Computed values

Within PW91, TaVNb₂As₂P₂ (space group Pmn2₁) (2 + 2 superlattice) (remark: doubtful: it includes the strain energy of another functional's geometry) is found to have a formation energy of -0.75 eV per atom. Ga₂PSb (space group Cm) was studied in revPBE+D3(BJ), where its formation energy equals -0.17 eV per atom.